First-principles data

With r²SCAN+rVV10, we obtain for the reaction HfCl4 → HfCl3* + Cl* at a full inhibitor layer of hexafluoroacetylacetone (enol) (bound by Hhfac → C5HO2F6* + ½ H2; 2.7 per nm²) on pristine Cu(111) (surface cell area 1.48 nm²) (remark: the inhibitors move aside, over an unknown barrier) a Bader charge of the reacting Cu atom at the transition state of 0.14 e, a Bader charge of the reacting Hf atom at the transition state of 2.54 e and a Bader charge of the reacting Cl atom at the transition state of -0.62 e.